Calculated properties

We ran r2SCAN+U on MnP<sub>4</sub>O<sub>11</sub> in P2<sub>1</sub>/c, no. 14 and found that its m<sub>e</sub>* at 5° from the (100) plane normal is 0.53 m0, its m<sub>e</sub>* along b is 0.55 m0 and its electron mass 5° off the c-axis is 0.61 m0.